With SOGGA11-X, we obtain for Ga<sub>4</sub>InP<sub>5</sub> (I-4m2, tetragonal) a calculated smallest direct gap of 3.970 eV. With PBEsol, we obtain for Ni<sub>5</sub>Ir (Cmmm, orthorhombic) ((010) plane strained biaxially by -0.75%) a lowest optical-branch frequency at the BZ center (negative for an imaginary mode) of 154.8 1/cm. With HSE06, we obtain for Sc2In2AlN5 (R3m) a calculated smallest direct gap of 3.458 eV. Calculations on Mg<sub>2</sub>Sb<sub>2</sub>S<sub>4</sub>BrCl (Cm, monoclinic) with r2SCAN+D4 yield an ε(0) of 20.